Computed values

At the DFT-HSE06 level, CsPaS3 (space group #221) shows a computed least direct gap of 2.09 eV and a computed band gap with spin-orbit coupling of 1.85 eV.